formula & symmetry & system & method & remark & result \\
\hline
intermetallic IrNi$_2$Pd$_3$ & Amm2 & - & optB88-vdW & - & net moment 0.47 μB per atom \\
intermetallic Ti$_2$TaNi$_2$Al$_5$ & P4/mbm & - & MS-B86bl & - & density of states within about 0.4 eV of the Fermi level 0.613 states/eV per atom \\
DyFe4Cu3O12 & Im-3 & Re substituting for Fe, 1 in 8 & SCAN+rVV10 & doubtful & net spin moment of the cell 34.11 μB \\
half-Heusler AsIrTi & - & - & r²SCAN+SOC & doubtful & mean electron mass 0.24 electron masses \\
intermetallic CaPd$_2$Sn(10-10) surface & P6$_3$/mmc & 3.9 Å thick & DFT-PBEsol & - & surface energy 1.31 J/m² \\
lanthanum yttrium scandium oxide (La$_2$YScO$_6$) & P2$_1$/c & (010) surface, 5.9 Å thick & TASK & doubtful: the result may have an error that comes from the set-up or the analysis & computed smallest direct gap 4.995 eV \\
Cs5AuAs2 & R-3m & - & DFT-PBEsol & - & energy of formation -0.42 eV per atom \\
Ti4CoCu3 & I4mm & neutral Ti-on-Cu antisite (next to 4 Co, 4 Cu and 6 Ti), 32-atom cell & GAM & - & density of states within about 0.4 eV of the Fermi level 0.999 states/eV per atom \\
CLiNS(010) surface & Pnma & 3.6 Å thick & vdW-DF3-opt2 & - & ionization potential 6.65 eV \\
magnesium phosphide (MgP$_2$) & P4$_3$2$_1$2 & - & DFT-HSE06 & - & computed widest gap near the Fermi level 2.150 eV; computed gap between filled and empty levels 2.150 eV \\
titanium nickel sulfide (Ti$_3$NiS$_6$) & P-31c & Sn$_{Ni}$, 1 of 4 replaced & r²SCAN+rVV10 & - & substitution energy 0.42 eV \\
calcium iridium boride (CaIr$_2$B$_2$) & Fddd & (010) surface, 9.2 Å thick & DFT-PBEsol & - & surface energy 2.12 J/m² \\
AsMgSb$_3$Sr$_4$Zn & Cm & - & MACE-MPA-0+D3(BJ) (machine-learned potential) & - & shear modulus (Hill average) 18.92 GPa; Young's modulus (Hill average) 48.47 GPa; highest zone-centre vibration of the computed cell 247.0 cm⁻¹; energy of mixing from Sr4MgZnSb4 and Sr4MgZnAs4 in the Cm structure 5.229 meV/atom; Poisson's ratio (Hill average) 0.281; longitudinal speed of sound in a polycrystal 3.602 km/s \\
intermetallic MgSc$_4$Al$_5$(110) surface & P4/mmm & 6.7 Å thick & DFT-PBEsol & - & work function 3.90 eV \\
HfZrCN & P4mm & neutral Hf vacancy (next to 4 C and 2 N), 48-atom cell & HSE03 & - & density of states within about 0.4 eV of the Fermi level 0.190 states/eV per atom \\
GeNiPt$_5$Si$_2$(010) surface & Amm2 & 17.3 Å thick & DFT-r2SCAN & - & work function 5.14 eV \\